Simulation summary

According to r²SCAN, migration of the chromium interstitial in beta-silicon nitride [P6<sub>3</sub>/m, no. 176] (path: the lowest for long-range travel along one line, charge +1) (remark: the supercell may bias an open shell's anisotropy; not checked against measurements) has a slope of the migration barrier with tensile biaxial strain in the (001) plane of -13 meV/% and a slope of the migration barrier with tensile strain under uniaxial stress along [100] of -4 meV/%. According to HSE, Ti<sub>2</sub>Ag [I4/mmm, no. 139] (relaxed using the r2SCAN functional) has a mean Fermi velocity of 5.81 ×10⁵ m/s. At the PBEsol ΔSCF on HSE06 geometries level, a Si atom (bonded to 4 O at 1.58 to 1.66 Å; 1.7 Å into the amorphous SiO2 from the interface) in a stack of SiO<sub>2</sub> on (11-20)-oriented SiC (4H polytype) (remark: atoms' shifts narrowly missed their lab check; one small model of the interface; the frozen core made Si's shifts 12% too large in test molecules; includes this model's interface dipole) shows a core-level Si 2p binding-energy shift (relative to the mean line inside the 4H-SiC) of 1.90 eV, an initial-state part of the Si 2p shift (relative to the mean line inside the 4H-SiC) of 0.75 eV and a final-state (screening) part of the Si 2p shift (relative to the mean line inside the 4H-SiC) of 1.15 eV. At the HSE level, the Σ5 (001) twist grain boundary in diamond-cubic Ge (remark: not checked against measurements) shows a grain boundary energy of 0.717 J/m². According to PBEsol on r2SCAN geometries, one La interstitial in hydrogenated amorphous silicon carbide, a-SiC:H, at 42% H (charge state q = +3, electron chemical potential at midgap, average over the cells' most stable sites) (remark: not checked against measurements; the glass is a bond-switching model) has a solution energy (against bulk La) of 2.83 eV and a solution energy (against a free La atom) of -1.91 eV. According to HSE06 ΔSCF on r2SCAN+rVV10 geometries, an Al atom (bonded to 2 C and Cl, and to O of the surface) of intact adsorbed AlMe2Cl on amorphous SiO2 with 4.1 Si-CH3 per nm² (coverage 0.69 per nm²) (remark: its lab check passed, but had no case like this; one small patch, and a learned potential made the glass; its calibration, in a metal, may not carry over) has a core-level Al 2p3/2 binding energy (from the vacuum level of the adsorbate-free surface, calibrated to one measured line) of 78.19 eV. At the r²SCAN level, an In atom (with a share of the trapped electrons; neighbours O at 2.12, 2.13, 2.14 and 2.18 Å; nearest metal In at 3.08 Å; 1.67 Å from the defect) at an O vacancy (charge 0; the missing O was bonded to 2 In and 1 Ga; nearest metals In at 1.7 Å, In at 1.8 Å, Ga at 2.4 Å, Ga at 3.5 Å and In at 3.7 Å) in a-InGaZnO<sub>4</sub> cooled at a rate of 270 × 10¹² K/s (remark: not checked against measurements; a learned potential made the glass; includes a lasting rearrangement of the glass; with the core hole its sign may differ) shows an initial-state In 1s binding-energy shift (relative to its element's mean in the defect-free film) of 0.30 eV and an initial-state In 1s binding-energy shift (relative to the same atom without the defect) of 0.83 eV. At the PBEsol (partly with r2SCAN force constants) + T-matrix and Boltzmann transport level, an O<sub>i</sub> center in gallium phosphide (defects of charge -2, ignoring scattering from mobile carriers) (remark: the same calculation in r2SCAN missed its lab check on dopants that give free carriers; the defect's scattering is probably a little low) shows a lattice thermal conductivity at 300 K (1e17 defects/cm³) of 96.5 W/(m K), a lattice thermal conductivity at 300 K (1e18 defects/cm³) of 93.2 W/(m K), a lattice thermal conductivity at 300 K (1e19 defects/cm³) of 73.4 W/(m K), a lattice thermal conductivity at 300 K (1e20 defects/cm³) of 37.3 W/(m K) and a lattice thermal conductivity at 300 K (1e21 defects/cm³) of 15.3 W/(m K).